Simulation summary

Crystal & Space group & Theory & Centre of the most intense infrared absorption band [1/cm] & Band strength A of the most intense IR absorption [km/mol] & Combined IR intensity of all vibrational modes [km/mol] & Frequency of the highest polar LO mode [1/cm] \\
\hline
MgGa2SnAs4 & I-42m & r2SCAN+rVV10 and r2SCAN & 241 & 708 & 1750 & 339 \\
Ru2Ag3LiO6 & C2/m & PBEsol+U & 523 & 2423 & 7764 & 695 \\
ErTlP2Se6 & P21 & r2SCAN+rVV10 and r2SCAN & 426 & 321 & 1756 & 509 \\
C16H12CoN8 & P-1 & r2SCAN+rVV10 and HSE06 & 2243 & 5689 & 12441 & 3516 \\
pyrite-type ZnSe2 & - & r²SCAN & 123 & 450 & 594 & 183 \\
CaMgNiH4 & P213 & r²SCAN & 1558 & 1827 & 5305 & 1653 \\
HgTl4I6 & P4/mnc & r2SCAN+rVV10 and r2SCAN & 43 & 268 & 866 & 177 \\
VLaSrO4 & I4mm & r2SCAN+U and HSE06 & 323 & 1962 & 6838 & 751 \\
1T-Gd2CCl2 & - & r2SCAN+rVV10 and HSE06 & 261 & 4193 & 6903 & 540 \\
ScFeO3 & P63/mmc & r2SCAN+U and HSE06 & 319 & 2475 & 5182 & 721 \\
PdCuF4 & P21/c & r2SCAN and HSE06 & 496 & 349 & 1165 & 626 \\
Zn2NF & I-42d & r²SCAN & 694 & 356 & 1588 & 750 \\
BiAgCs2Cl6 double perovskite & - & r2SCAN+rVV10 and r2SCAN & 212 & 1504 & 1946 & 262 \\
NbSeI & R3m & r2SCAN+rVV10 and HSE06 & 150 & 40.4 & 136 & 311 \\
LiBC & P63/mmc & r²SCAN & 1175 & 2492 & 3299 & 1277 \\
Na5ReO6 & C2/m & r²SCAN & 391 & 1120 & 7215 & 730 \\
AgAsF7 & Imma & r2SCAN and HSE06 & 529 & 599 & 2281 & 774 \\
RbLu(SO4)2 & P2/c & r²SCAN & 1112 & 2244 & 6899 & 1300 \\
AuAlCr4S8 & F-43m & r2SCAN and HSE06 & 402 & 2184 & 4244 & 428 \\
CdAg2SiSe3S & Cm & r2SCAN+rVV10 and r2SCAN & 480 & 557 & 1893 & 503 \\
AlZn2CuSe4 & I-42m & r²SCAN & 350 & 628 & 1650 & 370 \\
MgY2F8 & C2/m & r²SCAN & 404 & 652 & 3330 & 693 \\
PtGeSe3 & C2/m & r2SCAN+rVV10 and r2SCAN & 252 & 154 & 365 & 308 \\
Pt3Zn2O8 & C2/m & r²SCAN & 509 & 1304 & 6333 & 699 \\
Hg3Bi2S2Cl8 & C2/m & r2SCAN+rVV10 and r2SCAN & 156 & 658 & 3366 & 355 \\
Cs2SnSe3 & C2/m & r2SCAN+rVV10 and r2SCAN & 227 & 144 & 590 & 283 \\
AuRbO2 & Cmcm & r²SCAN & 550 & 1210 & 1572 & 673 \\
SnSr5Se6 & C2/m & r2SCAN+rVV10 and r2SCAN & 149 & 458 & 2837 & 202 \\
TlTeF5 & Pnma & r2SCAN+rVV10 and r2SCAN & 417 & 464 & 2024 & 598 \\
RuMg2Na2H8 & Pbam & r²SCAN & 1408 & 2198 & 11956 & 1754 \\
O2BiF6 & P-1 & r2SCAN+rVV10 and HSE06 & 515 & 324 & 1749 & 1822 \\
beta-VBaSi2O7 & - & r2SCAN+U and HSE06 & 930 & 2119 & 8734 & 1179 \\